Computed values

Task: estimate the PBE0-D3(BJ)/SMD//B3LYP-D4 result for the aqueous cleavage of the Zr-O bond of Zr(OH)3-OZr(OH)3 (a cluster model of ZrO2) by HF2⁻ (1 further explicit water, etchant at 1 mol/L, a path on which the metal first binds the new group) (remark: this method missed its lab check; in ωB97M-V/SMD it lies below a neighboring minimum, so is no barrier from that side; includes the metal's uptake of water; the metal may hold too few waters; with so few waters the separated reactants lie too high, so the etchant seems too reactive; forms with a further bridge, which can be much lower, were left out).
Answer: ΔG‡ of TS4 (Zr–O bond scission) measured from the separated reactants at 25 °C -53.2 kJ/mol

Q: What does LC-ωPBE-D3(BJ)/SMD//B3LYP-D4 give for hydrolysis of the Si–N bond in the silicon nitride cluster model Si(NH2)2(OH)-NHSiH3 by water in aqueous solution (neat H₂O, associative path, 4 added explicit H₂O) (remark: this method missed its lab check; in ωB97M-V/SMD it lies below a neighboring minimum, so is no barrier from that side)?
A: The free energy of the H-transfer transition state TS4 relative to the isolated reactants at 25 °C is 21.4 kJ/mol.

Task: estimate the r2SCAN-D4/SMD//B3LYP-D4 result for F⁻-induced Si–O bond scission in the SiO2 model cluster Si(OH)F2-OSiH3 in water (with 4 extra explicit water molecules and 1 M etchant, via an associative route) (remark: this method missed its lab check; in ωB97M-V/SMD it lies below a neighboring minimum, so is no barrier from that side).
Answer: free energy of the H-transfer transition state TS4 relative to the isolated reactants at 25 °C 26.8 kJ/mol

Task: estimate the LC-ωPBE-D3(BJ)/SMD//B3LYP-D4 result for the aqueous-phase reaction of F⁻ with the aluminum silicate model cluster SiF3–OAl(OH)2(H2O) that breaks the Si–O bond (with 3 extra explicit water molecules and 1 M etchant, via an associative route) (remark: this method missed its lab check; in ωB97M-V/SMD it lies below a neighboring minimum, so is no barrier from that side; includes the metal's uptake of water; the metal may hold too few waters; forms with a further bridge, which can be much lower, were left out).
Answer: free energy of the H-transfer transition state TS4 relative to the isolated reactants at 25 °C -23.1 kJ/mol